First-principles data

With DFT-LDA, we obtain for MgVAsO6 in Cm (+1.5% uniaxial strain along [001]) a calculated band gap of 2.03 eV.
Calculations on monoclinic W3NbS2Se6 in Cm with GFN1-xTB (tight binding) (remark: doubtful: the average over energy may be far from the value at the Fermi level itself, and can even change the other way) yield a density of states within about 0.4 eV of the Fermi level of 0.312 states/eV per atom.